Calculations on a neutral vacant Zr site (Va_Zr) in hexagonal B6MoZr2 (#191) (27-atom supercell) with optB86b-vdW yield a density of states within about 0.4 eV of the Fermi level of 0.300 states/eV per atom.
With TM, we obtain for hexagonal Hf5In3 (#193) a density of states within about 0.4 eV of the Fermi level of 0.831 states/eV per atom.